## RhAuCu4 [F-43m], neutral Cu antisite on the Rh site (Cu_Rh), relative to the pure elements, supercell of 24 atoms
r²SCAN results
formation enthalpy: 0.16 eV

## BaPb3, (0001) film, about 14 Å thick, with In for the outermost Pb
GGA-PBEsol results
average nearest-neighbor distance: 3.358 Å
geometric thickness (center to center of the outermost atoms): 11.24 Å
substituent–host NN distance in the slab: 3.262 Å

## Pd3Ag8 [C2/m]
mBEEF results
DOS within ~0.4 eV of E_F: 0.252 states/eV per atom

## Rb2NaRhBr6, film, in (10-10) orientation,, thickness ≈ 13 Å, indices referred to the ordered cell, Tl substituted for the outermost Rb
MGGAC results
EA: 4.32 eV

## BaPd2Cu3 [P6/mmm]
SG4 results
DOS within ~0.4 eV of E_F: 0.324 states/eV per atom

## ZrTi4Ir [C2/m], (100) surface plane, 16.1 Å slab
HSE03 results
WF: 3.48 eV

## ZrPdSb [Pnma], (001) surface, 7.9 Å film
HSE results
WF: 3.66 eV

## HfSn3S3Se5 [P3m1], neutral Se antisite on the Sn site (Se_Sn) (site 3 of 3), 36 atoms per supercell
HSE06+D3(BJ) results
calculated width of the largest electronic gap close to E_F: 0.986 eV
calculated highest occupied to lowest unoccupied eigenvalue gap: 0.986 eV

## LaRhIn2 [Cmcm], (001) surface plane, 11.9 Å slab
HISS results
calculated E_g: 0.00 eV

## Cs2PdH4 [P42/mnm], (100) surface plane, 12.2 Å slab
GGA-PBEsol results
ionization energy: 4.21 eV

## SrZrPt2 [P4/mmm]
r²SCAN results
E_f: -0.99 eV atom⁻¹

## Pd4P [I41/a], (001) surface plane, 5.6 Å slab
r²SCAN+SOC results
calculated E_g: 0.00 eV

## Cu3PSe4 (copper selenophosphate) [P-43m]
HSE results
DOS within ~0.4 eV of E_F: 0.156 states/eV per atom

## Pd4SiP [I41/amd], (110) surface plane, 8.0 Å slab
optB88-vdW results
WF: 4.93 eV

## Nb3SnS6 [P6322], neutral S antisite on the Sn site (S_Sn), 40 atoms per supercell
r²SCAN results
DOS within ~0.4 eV of E_F: 0.429 states/eV per atom

## chalcopyrite CuGaSe2 [I-42d], Mo substituting for Ga, 1 in 8
SOGGA results
net spin magnetization integrated over the cell: 1.073 μ_B
highest spin moment of any atom: 0.804 μ_B

## GaAl2Sb3 [Cc], (010) surface plane, 19.5 Å slab
HISS+SOC results
calculated E_g: 1.19 eV

## TaW2Mo2 [R-3m], (0001) surface plane, 9.1 Å slab
PET-OMAD-S (machine-learned potential) results
surface energy: 3.13 J/m²

## gamma-lithium orthothiophosphate, S-site N (N_S) (site 2 of 3), on 1 of 16 sublattice sites
revPBE0 results
calculated highest occupied to lowest unoccupied eigenvalue gap: 2.346 eV
net spin magnetization integrated over the cell: 1 μ_B
highest spin moment of any atom: 0.520 μ_B

## Sc3ZnGa3Ge2 [P-62m], (10-10) surface plane, 11.8 Å slab
GGA-PBEsol results
surface energy: 1.14 J/m²

## SrZnBiSb [I4/mmm], (100) surface plane, 9.0 Å slab
GGA-PBEsol results
WF: 3.79 eV

## MgRh2Pt [P4/mmm], Mg-site Ca (Ca_Mg), on 1 of 8 sublattice sites
GGA-PBEsol results
DOS within ~0.4 eV of E_F: 0.885 states/eV per atom

## Ga7AlSe7S [P3m1], Ga-site Ge (Ge_Ga) (site 4 of 7), on 1 of 21 sublattice sites
B1WC results
remark: doubtful
calculated width of the largest electronic gap close to E_F: 0.453 eV
net spin magnetization integrated over the cell: 1 μ_B

## In4Ga3AlSe8 [P-42m], neutral Se vacancy (next to 2 Ga), 32-atom cell
HSE results
DOS within ~0.4 eV of E_F: 0.112 states/eV per atom